formula & space group & system & method & remark & result \\
\hline
free-standing (100) film of 4 cation layers cut from body-centred tetragonal (P42/mnm) GaN & - & 5.5 x 5.5 x 3.2 Å reference cell for hkl, uncovered surfaces & r2SCAN+rVV10 & not checked against measurements & mean cation Bader charge in cation layer 1 (counted from the surface, mean of both faces) 1.60 e; mean cation Bader charge in cation layer 2 (counted from the surface, mean of both faces) 1.63 e \\
amorphous In-Ga-O with In:Ga = 3:1 & - & In atom (neighbours O at 2.11, 2.14, 2.16 and 2.21 Å; nearest metal In at 2.90 Å; 2.14 Å from the defect) with the most spin in its sphere at an O vacancy holding one H (charge 0; as H on metal; the missing O was bonded to 2 In and 1 Ga; nearest metals In at 2.0 Å, In at 2.1 Å, In at 3.4 Å, In at 3.5 Å and In at 3.7 Å) & LAK on r2SCAN geometries & a learned potential made the glass; this form is never the stable one in HSE06 & net s spin on the atom (in its PAW sphere) 0.089 electrons; net p spin on the atom (in its PAW sphere) 0.071 electrons; net d spin on the atom (in its PAW sphere) 0.006 electrons \\
gas-phase ionizing electron–CHF$_{2}$OCH$_{3}$ collision yielding CHF$_{2}$ + OCH$_{3}$⁺ + 2e (fragment ion rearranged) & - & parent molecule: difluoromethyl methyl ether & ωB97M-V//ωB97X-D3(BJ) & - & thermochemical threshold energy at 0 K 11.45 eV \\
gas-phase ion-pair dissociation e⁻ + MoH$_{2}$Cl$_{4}$ → MoH$_{2}$Cl$_{3}$⁺ (rearranged) + Cl⁻ + e⁻ & - & - & PBE0-D3(BJ)//ωB97X-D3(BJ) & not checked against measurements; the neutral has a lower form & thermochemical threshold energy at 0 K 6.75 eV \\
gaseous Mn(MeCp)2 & - & - & ωB97M-V//PBE0-D3(BJ) & a ground state's spin is unsure & energy of the sextet relative to the doublet 10.6 kJ/mol \\
near-interface C dangling bond with three Si neighbours in SiO$_{2}$ on the polar 4H-SiC surfaces & - & 0.8 Å into the 4H-SiC from interface 2, the C face, (000-1), of 4H-SiC against SiO2, total charge 0, reaction: C• + H2 → C-H + H & LC-ωPBE & one path at one site in one model; the products have a lower arrangement; the same calculation in HSE06 missed its lab check & energy of the final state relative to the neutral dangling bond alone and H2 in the gas 0.47 eV \\
reaction GeF$_{4}$(g) → GeF$_{3}$(g) + F(g) & - & - & B2GP-PLYP-D3(BJ)//ωB97X-D3(BJ) & not checked against measurements & bond dissociation energy at 0 K 5.28 eV \\
the reaction Al(CH3CH(CH3)O)I2* → Al(CH3CH(CH3)O)I* + I* on Al-terminated γ-TiAl(110) & - & - & rev-vdW-DF2 & this method missed its lab check; the top lies below the separated reactants or products & activation barrier from the adsorbed reactant 0.10 eV; energy of the transition state relative to the gas-phase reactant -2.73 eV \\
the reaction Rh(CH2CHCH2)* → Rh(CH2CHCH)* + H* on Al/Rh-terminated RhAl(110) & - & - & r2SCAN+rVV10//rev-vdW-DF2 & this method puts whole depositions too far uphill & reaction energy (each species adsorbed separately) 0.11 eV \\
Al$_{2}$Au & Fm$\bar{3}$m, no. 225 & decohesion between adjacent (100) planes, CaF2-type, cut across a 1.50 Å interplanar gap to give one Al- and one Au-terminated surface & PBEsol on rescaled r2SCAN geometries & not checked against measurements & relaxed work of separation (both faces together, in the 1×1 cell) 3.36 J/m²; rigid work of separation (both faces together, unrelaxed) 3.45 J/m²; peak traction (in rigid separation, estimated at r2SCAN's peak opening) 20.2 GPa \\
amorphous WO3 with 4.1 OH per nm² (a model of tungsten's native oxide), carrying the product of O-H* + MoO2Cl2 → O-MoO2Cl* + HCl & - & H2 adsorbed, 1.46 nm² cell & r2SCAN+rVV10 & one patch of a glass that a learned potential made; the precursor's own reaction is doubtful & change in the cell's dipole moment on adsorption (positive if its positive end points outward) 0.01 e Å; zero-point correction to the adsorption energy 0.03 eV; harmonic entropy of adsorption (250 °C, 1 bar) -54 J/(mol K) \\
SiO$_{2}$(101) (α-cristobalite) with a trimethylsilyl (TMS) coverage of 2.4 nm⁻², bound through O, and an OH coverage of 2.4 nm⁻² & - & etch step (*O)Si(CH3)3 + HCl(g) + H2O(g) → (*O)SiCl(CH3)2 + CH4(g) + H2O(g) (HCl replacing CH3, with H2O as the proton's relay), periodic surface cell, 1.63 nm² in area & transition-state theory on ωB97M-V//r2SCAN+rVV10 with a CCSD(T) cluster correction & r2SCAN+rVV10 missed its lab check on barriers; a higher saddle may lie on the way & log10 of the rate constant of crossing the barrier in s⁻¹ (from the adsorbed state, 25 °C) -30.2; log10 of the rate constant of crossing the barrier in s⁻¹ (from the adsorbed state, 250 °C) -11.8; log10 of the rate constant of crossing the barrier in s⁻¹ (from the adsorbed state, 600 °C) -2.0 \\
short-circuited Mo(110)/wurtzite Al$_{0.75}$Sc$_{0.25}$N(0001)/Mo(110) capacitor & - & 8 cation planes thick, ordered alloy with zigzag chains of the rarer cation, bcc Mo strained to fit the film, abrupt single-domain model, planes counted from the interface that the polarization points away from & r2SCAN+rVV10 & not checked against measurements; the electrode is strained by up to 6.3% & out-of-plane polar cation-anion offset in cation plane 7 0.57 Å; out-of-plane polar cation-anion offset in cation plane 8 0.60 Å \\
wurtzite-type AlN with magnesium substituted on 8.33% and hafnium on 8.33% of the cation sites & - & (0001) layer biaxially strained by -2%, one Al$_{40}$Mg$_{4}$Hf$_{4}$N$_{48}$ quasirandom cell, no configurational averaging & r2SCAN+rVV10 & - & density 4.180 g/cm³; effective polar phonon frequency (perpendicular to c) 670 cm-1; effective polar phonon frequency (along c) 581 cm-1 \\
In-Ga-Zn oxide (amorphous, 4:1:1 metal atomic ratio) & - & O atom (bonded to 3 In and 1 Zn; 3.70 Å from the defect) at an O vacancy holding one H (charge -1; as H on metal; the missing O was bonded to 3 In and 1 Zn; nearest metals Zn at 1.6 Å, In at 2.1 Å, In at 2.2 Å, In at 3.6 Å and In at 3.7 Å) & DFT (r2SCAN) & such values missed their lab check; a learned potential made the glass; it may ionize in a larger cell; metals trap two of the electrons, and in HSE06 such forms are almost never as stable as charge +1; includes a lasting rearrangement of the glass & quadrupole coupling C_Q of ¹⁷O -3.12 MHz; field-gradient asymmetry η 0.89 \\
the gas-phase dissociative ionization e⁻ + Ge(allyl)Cl3 → Ge(allyl)Cl2 + Cl⁺ + 2 e⁻ & - & - & B2GP-PLYP-D3(BJ)//ωB97X-D3(BJ) & not checked against measurements & thermochemical threshold energy at 0 K 16.83 eV \\
amorphous layers of HfO$_{2}$ and SiO$_{2}$ between TiN(001) contacts with 1.7 × 10¹⁴ cm⁻² of additional oxygen & - & Hf atom (bonded to 5 O at 2.00 to 2.28 Å and 1 N at 2.12 Å; bonded to the added N; 2.9 Å into the amorphous HfO2 from the electrode's outer plane) at interstitial N (2.1 Å into the amorphous HfO2 from the electrode's outer plane) in a stack & r2SCAN ΔSCF & atoms' shifts narrowly missed their lab check; one small model of the interface; includes a wider rearrangement of the stack; the oxide's binding energies are probably too high & difference of the Hf 4f binding energy from that of gaseous HfF4 (the solid's counted from the Fermi level, and the gas's from the vacuum level) -8.61 eV \\
monoclinic ZrO2 & P21/c & Cl on O's site next to F on O's site, charge +2, on the O site with 3 Zr at 2.05 to 2.16 Å & DFT (r2SCAN) & - & Bader charge of Zr (one atom 2.0 Å from the defect's centre) 2.60 e; Bader charge of Zr (one atom 2.3 Å from the defect's centre) 2.68 e; Bader charge of O (one atom 2.3 Å from the defect's centre) -1.35 e; Bader charge of O (one atom 2.5 Å from the defect's centre) -1.30 e; Bader charge of Zr (one atom 2.7 Å from the defect's centre) 2.67 e; Bader charge of Zr (one atom 3.3 Å from the defect's centre) 2.60 e \\
wurtzite ZnO with 16.7% Be on the cation sublattice & - & zero stress, single Zn$_{40}$Be$_{8}$O$_{48}$ SQS, homogeneous polarization switching via the nonpolar h-BN-like phase & DFT (PBEsol) & the same calculation in r2SCAN+rVV10 missed its lab check; real films switch at far lower fields & intrinsic coercive field from the path's steepest slope (forward) 23.7 MV/cm; intrinsic coercive field from the path's steepest slope (backward) 24.0 MV/cm \\
gas-phase silylation Rh(C2H4)2(acac) + Si2H6 → Rh(C2H4)2(SiH3) + SiH3OC(CH3)(CHC(CH3)(O)) & - & acac: acetylacetonate & PW6B95-D3(BJ)//ωB97X-D3(BJ) & not checked against measurements; a far lower saddle may exist & transition-state enthalpy at 298 K (relative to the separated reactants, singlet path, step 2 of 2) 26.2 kJ/mol \\
LuOs2Si2 & I4/mmm & averaged over orientations, single crystal with fully diffuse surfaces & r2SCAN + a Boltzmann size-effect model & not checked against measurements; its bulk resistivity comes from a calculation that missed its lab check & square-wire resistivity at 295 K (5 nm wide) 43.8 μΩ cm; square-wire resistivity at 295 K (10 nm wide) 31.6 μΩ cm; square-wire resistivity at 295 K (20 nm wide) 25.5 μΩ cm; square-wire resistivity at 295 K (50 nm wide) 22.1 μΩ cm \\
isolated Al adatom on the clean (001) surface of tetragonal β-Mo$_{2}$N-type W$_{2}$N & - & - & transition-state theory on r2SCAN+rVV10 with rev-vdW-DF2's prefactor & this method missed its lab check on barriers; the slab's magnetism may be an artefact; the surface is metastable, as it has a lower form & rate per path of hopping in the easiest direction (25 °C) 2.4e-06 s⁻¹; rate per path of hopping in the easiest direction (100 °C) 0.012 s⁻¹; rate per path of hopping in the easiest direction (250 °C) 200 s⁻¹; rate per path of hopping in the easiest direction (400 °C) 45000 s⁻¹ \\
hydrogen interstitial close to the amorphous HfO$_{2}$/amorphous SiO$_{2}$ interface & - & a-SiO$_{2}$, 2.1 Å from interface 1, 1 O (q = +1) or 1 Hf + 1 Si (q = -1) neighbors, E$_{F}$ at a-HfO$_{2}$ VBM, chemical potential from the H$_{2}$ molecule & hybrid DFT (HSE06) & one site in one model; not checked against measurements & formation energy (charge +1) -3.26 eV \\
CdF$_{2}$(111) & - & reaction Cd* + 2 F* + SiCl4(g) → Cd vacancy + CdFCl(g) + SiFCl3(g) at a top Cd atom (originally bonded to 7 F), periodic surface cell, 1.50 nm² in area & HSE06-D3(BJ)//r2SCAN+rVV10 & r2SCAN+rVV10 missed its lab check on which materials etch & overall reaction energy per atom removed 2.85 eV \\